Computed values

- alpha-aluminum oxide, point defect As(O), charge 0, spin 1/2, about C2 symmetry, nucleus: Al with 5 O at 1.76 to 2.17 Å and 1 As at 2.15 Å, 2.15 Å from the atom with the most spin, mean of 2 alike: r2SCAN on HSE06 geometries ²⁷Al quadrupolar coupling constant -18.5 MHz, site spin magnetisation (Voronoi-cell integration) 0.002 electrons
- wurtzite aluminum nitride [P6_3mc, hexagonal], N(i)-H(i) pair, charge +1, spin 1/2, about C1 symmetry, nucleus: Al with 4 N at 1.85 to 1.87 Å, 1.85 Å from the atom with the most spin: DD-PBE0 on HSE06 geometries ²⁷Al quadrupolar coupling constant 7.10 MHz, site spin magnetisation (Voronoi-cell integration) -0.001 electrons